Calculated properties

Compound; Theory; Result
oxygen on Zr(0001) at +0.7% strain; BEEF-vdW (Quantum ESPRESSO, free layers: 3, k points: 12, layers: 7); E_ads(O) from 1/2 to 1 ML -5.11 eV
oxygen on Os(0001) at +2% strain; the mean of r2SCAN and BEEF-vdW; "E_ads(O) from 1/2 to 1 ML -1.60 eV; E(swapped) − E(unswapped) for the top two layers under oxygen 0.00 eV per atom"
chemisorbed O on 1 ML Ru/Rh(111) strained by +0.7%; r2SCAN (VASP, four layers); E_ads(O) from 1/2 to 1 ML -1.94 eV
O* on strained Ru(0001) (ε = +0.5%); the mean of r2SCAN and BEEF-vdW; "E_ads(O) from 1/2 to 1 ML -1.71 eV; E(swapped) − E(unswapped) for the top two layers under oxygen 0.00 eV per atom"
O adsorbed on a Re/Ru/Re(0001) sandwich structure strained by +2%; HSE06 (our DFT code, free layers: 2, k points: 12, layers: 4); E_ads(O) from 1/2 to 1 ML -3.40 eV
O* on strained Ir(111) (ε = +0.5%); BEEF-vdW (Quantum ESPRESSO, free layers: 2, k points: 12, layers: 4); E_ads(O) from 1/2 to 1 ML -0.4 eV
oxygen on a monolayer of Pt on Pd(111) at +2% strain; HSE06 (VASP, free layers: 2, layers: 4); E_ads(O) from 1/2 to 1 ML 0.65 eV
chemisorbed O on 1 ML Os/Ru(0001) strained by +1.3%; the mean of r2SCAN and BEEF-vdW; "E_ads(O) from 1/2 to 1 ML -1.54 eV; E(swapped) − E(unswapped) for the top two layers under oxygen -0.18 eV per atom"